Y2Hf2O7 pyrochlore; r²SCAN; density 7.51 g/cm3; energy relative to the most stable decomposition products 34 meV per atom; cohesive energy of the solid 7.55 eV atom⁻¹
MgZr2N3 (I41/amd); r²SCAN; density 5.95 g/cm3; energy relative to the most stable decomposition products 3 meV per atom; cohesive energy of the solid 6.32 eV atom⁻¹; electronic DOS g(E_F) 0.17 per eV per atom
CsW2(NO2)F14 (P-1); r²SCAN+rVV10; density 4.70 g/cm3; energy relative to the most stable decomposition products -10 meV per atom; cohesive energy of the solid 4.53 eV atom⁻¹
Gd2W3O12 (P213); r²SCAN; density 4.48 g/cm3; energy relative to the most stable decomposition products 35 meV per atom; cohesive energy of the solid 6.69 eV atom⁻¹ [measured: Gd2W3O12 (C2/c): density 7470 kg/m³]
CrRu3B8 (Pmm2); GGA-PBEsol; density 7.12 g/cm3; energy relative to the most stable decomposition products 22 meV per atom; electronic DOS g(E_F) 0.26 per eV per atom
CuCrO2 (R-3m); r²SCAN+U; density 5.60 g/cm3; energy relative to the most stable decomposition products -59 meV per atom
OsIr3Al4 (P4/mmm); r²SCAN; density 13.56 g/cm3; energy relative to the most stable decomposition products 13 meV per atom; cohesive energy of the solid 6.42 eV atom⁻¹; electronic DOS g(E_F) 0.16 per eV per atom
YRhTe (F-43m); r²SCAN; density 7.72 g/cm3; energy relative to the most stable decomposition products -36 meV per atom; cohesive energy of the solid 5.19 eV atom⁻¹
HgCd2ZnSe4 (P-42m); r²SCAN+rVV10; density 6.22 g/cm3; energy relative to the most stable decomposition products 17 meV per atom; cohesive energy of the solid 2.60 eV atom⁻¹
Zn2TiSnN4 (Pmn21); r²SCAN+rVV10; density 5.83 g/cm3; energy relative to the most stable decomposition products 14 meV per atom; cohesive energy of the solid 4.48 eV atom⁻¹
CaWON2 (P32); rev-vdW-DF2; density 7.33 g/cm3; energy relative to the most stable decomposition products 8 meV per atom
Rh2Sn3S3 (R-3); r²SCAN+rVV10; density 6.62 g/cm3; energy relative to the most stable decomposition products -48 meV per atom; cohesive energy of the solid 4.56 eV atom⁻¹
Hf3Mo (Fm-3m); r²SCAN; density 13.06 g/cm3; cohesive energy of the solid 6.03 eV atom⁻¹; electronic DOS g(E_F) 1.433 per eV per atom
RbCuO (I4/mmm); r²SCAN+U; density 4.20 g/cm3
Ca3SiO (Pnma); r²SCAN; density 2.63 g/cm3; energy relative to the most stable decomposition products -26 meV per atom; cohesive energy of the solid 4.40 eV atom⁻¹
ScInS2 (R-3m); r²SCAN+rVV10; density 4.17 g/cm3; energy relative to the most stable decomposition products 45 meV per atom; cohesive energy of the solid 4.76 eV atom⁻¹